First-principles data

| Formula | Space group | System | Theory | Remark | Formation enthalpy [eV] |
|---|---|---|---|---|---|
| Cd6STe5 | P3m1, trigonal | neutral F interstitial defect, 36-atom cell, from the pure elements | r²SCAN+D4 | - | -2.1 |
| Rh2Sr2GeSi | P4mm, tetragonal | neutral native Si interstitial, 24-atom cell, from the pure elements | r²SCAN | - | -0.2 |
| Ru4VGe3 | I4/mmm, tetragonal | neutral missing Ru atom, 32-atom cell, from the pure elements | r²SCAN | - | 0.9 |
| SnPtTa6 | Pm-3, cubic | neutral antisite Sn on the Pt sublattice, 32-atom cell, from the pure elements | vdW-DF-cx | doubtful: it includes the strain energy of another functional's geometry | 1.1 |
| Al3PtY3Si2 | P-62m, hexagonal | neutral missing Y atom, 27-atom cell, from the pure elements | GGA-PBEsol | - | 3.0 |
| VW3S4Se4 | Cm, monoclinic | neutral missing W atom (site 1 of 3), 24-atom cell, from the pure elements | r²SCAN | doubtful: it includes the strain energy of another functional's geometry | 5.2 |
| Cd2HgZn3S6 | Pm | neutral Cd-on-Zn antisite (site 1 of 3), 24-atom cell, from the pure elements | GGA-PBEsol | - | 0.4 |
| In7Co3 | Im-3m, cubic | neutral antisite Co on the In sublattice (7-fold site), 40-atom cell, In-rich | r²SCAN | - | 1.0 |
| RuW3Ta4 | Pmmm, orthorhombic | neutral N interstitial defect, 32-atom cell, from the pure elements | HSE | doubtful: it includes the strain energy of another functional's geometry | -0.8 |
| AlAgSiTe4 | I-4, tetragonal | neutral antisite Al on the Si sublattice, 35-atom cell, from the pure elements | GGA-PBEsol | - | -0.3 |
| NbHf5N6 | R32, rhombohedral | neutral antisite Nb on the Hf sublattice (site 2 of 2), 48-atom cell, from the pure elements | r²SCAN | - | 1.4 |
| HfZrBi | I4mm | neutral Bi vacancy, 27-atom cell, from the pure elements | OFR2 | doubtful: it includes the strain energy of another functional's geometry | 3.3 |
| Rh3Mn2Ge | P-3m1, trigonal | neutral antisite Rh on the Ge sublattice, 36-atom cell, from the pure elements | HSE | doubtful: it includes the strain energy of another functional's geometry | 3.1 |
| Sn5STe4 | C2/m | neutral O interstitial, 30-atom cell, from the pure elements | r²SCAN | doubtful: the cells may differ in a second way, such as a distortion that only some of them made, so their differences needn't come from the stated change | -1.1 |
| AlInSc4N6 | Pm, monoclinic | neutral missing N atom (next to 2 Al, 1 In and 3 Sc), 24-atom cell, from the pure elements | GGA-PBEsol | - | 2.9 |
| Zn2AuMn | I-4m2, tetragonal | neutral antisite Zn on the Mn sublattice, 32-atom cell, from the pure elements | PET-OMat-S (machine-learned potential) | - | -0.1 |